Calculated properties

* ScLa3As4Te4 (Pm): DFT-PBEsol volume per atom 26.0 Å3/atom
* Mo2WSi6 (Fmmm): PET-MAD-S 1.6 (machine-learned potential) volume per atom 13.3 Å3/atom